Simulation summary

C10H8Br2CuI2N2 [#15]
functional: r²SCAN+rVV10
nearest-neighbour H–C distance: 1.08 Å
nearest-neighbour N–C distance: 1.33 Å
nearest-neighbour N–Cu distance: 1.95 Å
nearest-neighbour C–I distance: 2.11 Å
nearest-neighbour Cu–Br distance: 2.42 Å